First-principles data

Crystal & Space group & System & Theory & Remark & Result \\
\hline
rhombohedral Cs$_2$TiCl$_3$Br$_3$ & R3m, rhombohedral & at 1.5 GPa & PBEsol & - & lowest optical phonon at the zone centre (negative if imaginary) 51.54 cm⁻¹; mean electronic relative permittivity 4.167 \\
tetragonal Si$_3$C & P$\bar{4}$m2, tetragonal & +3.6% biaxial strain in the (001) plane & PBEsol & - & lowest optical phonon at the zone centre (negative if imaginary) 182.0 cm⁻¹ \\
monoclinic PbSi$_5$C$_6$ & Cm, monoclinic & - & GFN1-xTB (tight binding) & - & lowest optical phonon at the zone centre (negative if imaginary) 102.1 cm⁻¹ \\
cubic LiPd$_2$Ga & Fm$\bar{3}$m, cubic & on the lattice of LiPd2Sn & PBEsol & - & lowest optical phonon at the zone centre (negative if imaginary) 91.98 cm⁻¹ \\
Cs4Au6S5 & P31m & +1% uniaxial strain along [0001] & r2SCAN & - & lowest optical phonon at the zone centre (negative if imaginary) 23.84 cm⁻¹; mean electronic relative permittivity 4.122; long-wavelength refractive index (mean over directions) 2.030; birefringence (extraordinary less ordinary index) -0.251 \\
tetragonal FeSe & P4/nmm, tetragonal & +1.5% uniaxial strain along [110] & rev-vdW-DF2 & doubtful & lowest optical phonon at the zone centre (negative if imaginary) 141.9 cm⁻¹ \\
hexagonal K$_5$AgTe$_3$ & P$\bar{6}$2m, hexagonal & - & PET-OMat-S (machine-learned potential) & - & lowest optical phonon at the zone centre (negative if imaginary) 23.78 cm⁻¹ \\
monoclinic Mg$_2$YVO$_6$ & Cc, monoclinic & - & PET-OMat-S (machine-learned potential) & - & lowest optical phonon at the zone centre (negative if imaginary) 17.10 cm⁻¹ \\
WMoTe4 & - & sheet, -1.6% biaxial strain in its plane & r2SCAN & - & lowest optical phonon at the zone centre (negative if imaginary) 76.89 cm⁻¹ \\
TiNbC2 & P4/mmm & - & PBE & - & lowest optical phonon at the zone centre (negative if imaginary) 258.4 cm⁻¹ \\
alpha′-Ag3In & Pm-3m & - & LDA & - & lowest optical phonon at the zone centre (negative if imaginary) 101.5 cm⁻¹ \\
CeTi2Ge2Sb & P4mm & - & MACE-MPA-0 (machine-learned potential) & - & lowest optical phonon at the zone centre (negative if imaginary) 56.23 cm⁻¹ \\
antifluorite K$_2$O & - & +0.8% uniaxial strain along [111] & PBEsol & - & lowest optical phonon at the zone centre (negative if imaginary) 155.2 cm⁻¹; mean electronic relative permittivity 3.205; long-wavelength refractive index (mean over directions) 1.790; birefringence (extraordinary less ordinary index) -0.003 \\
orthorhombic In$_2$GaPAs$_2$ & Imm2, orthorhombic & - & PET-OMat-S (machine-learned potential) & - & lowest optical phonon at the zone centre (negative if imaginary) 51.17 cm⁻¹ \\
trigonal La$_2$YLuO$_6$ & P3m1, trigonal & - & MACE-MPA-0 (machine-learned potential) & - & lowest optical phonon at the zone centre (negative if imaginary) 50.17 cm⁻¹ \\
trigonal MoSeTe & P$\bar{3}$m1, trigonal & +1% biaxial strain in the (0001) plane & PET-OMAD-S+D3(BJ) (machine-learned potential) & - & lowest optical phonon at the zone centre (negative if imaginary) 34.02 cm⁻¹ \\
YSc3InN5 & Cm & - & PET-OMat-S+D3(BJ) (machine-learned potential) & - & lowest optical phonon at the zone centre (negative if imaginary) 126.7 cm⁻¹ \\
trigonal ordered Si$_{0.5}$Ge$_{0.25}$Sn$_{0.25}$ & P3m1, trigonal & - & GFN1-xTB (tight binding) & - & lowest optical phonon at the zone centre (negative if imaginary) 35.84 cm⁻¹ \\
hexagonal Na$_2$LiNbO$_4$ & P$\bar{6}$m2, hexagonal & - & revPBE & - & lowest optical phonon at the zone centre (negative if imaginary) -93.31 cm⁻¹ \\
α-LiFeO2-type LiInO$_2$ & - & +3% biaxial strain in the (001) plane, other dimensions held & PBEsol & - & lowest optical phonon at the zone centre (negative if imaginary) 123.7 cm⁻¹; mean electronic relative permittivity 4.569; long-wavelength refractive index (mean over directions) 2.138; birefringence (extraordinary less ordinary index) -0.019 \\
hexagonal ordered W$_{0.5}$Mo$_{0.5}$Se$_2$ & P$\bar{6}$m2, hexagonal & - & optB88-vdW & - & lowest optical phonon at the zone centre (negative if imaginary) 20.36 cm⁻¹ \\
rhombohedral ordered Ga$_{0.5}$Al$_{0.5}$P & R3m, rhombohedral & - & PBE & - & lowest optical phonon at the zone centre (negative if imaginary) 93.55 cm⁻¹ \\
rhombohedral LiCa$_3$MgB$_3$N$_6$ & R$\bar{3}$m, rhombohedral & - & r2SCAN & - & lowest optical phonon at the zone centre (negative if imaginary) 127.9 cm⁻¹; mean electronic relative permittivity 4.161; long-wavelength refractive index (mean over directions) 2.040; birefringence (extraordinary less ordinary index) -0.033 \\
cubic VNi$_2$Si & Fm$\bar{3}$m, cubic & - & SevenNet-l3i5 (machine-learned potential) & - & lowest optical phonon at the zone centre (negative if imaginary) 93.64 cm⁻¹ \\
trigonal ordered HgS$_{0.5}$Se$_{0.5}$ & P3m1, trigonal & - & PET-OMAD-S+D3(BJ) (machine-learned potential) & - & lowest optical phonon at the zone centre (negative if imaginary) 10.59 cm⁻¹ \\
orthorhombic SiC & Amm2, orthorhombic & - & Tersoff (force field) & - & lowest optical phonon at the zone centre (negative if imaginary) 275.5 cm⁻¹ \\
trigonal Hg$_4$Zn$_4$S$_7$Se & P3m1, trigonal & -1.5% uniaxial strain along [0001] & PBE & - & lowest optical phonon at the zone centre (negative if imaginary) 17.28 cm⁻¹ \\
trigonal Sc$_3$C$_2$F & P$\bar{3}$m1, trigonal & - & PBEsol & - & lowest optical phonon at the zone centre (negative if imaginary) 76.81 cm⁻¹ \\
cubic HfSiO$_4$ & F$\bar{4}$3m, cubic & - & PBEsol & doubtful & lowest optical phonon at the zone centre (negative if imaginary) 40.32 cm⁻¹ \\
Sn2CSiO8 & Cmmm & - & MACE-MPA-0 (machine-learned potential) & - & lowest optical phonon at the zone centre (negative if imaginary) -93.68 cm⁻¹ \\
WTe2 & - & sheet, +0.8% biaxial strain in its plane & PBEsol & - & lowest optical phonon at the zone centre (negative if imaginary) 121.4 cm⁻¹ \\
Ga2Sb3P3As2 & Imm2 & - & PET-MAD-S 1.6 (machine-learned potential) & - & lowest optical phonon at the zone centre (negative if imaginary) 46.14 cm⁻¹ \\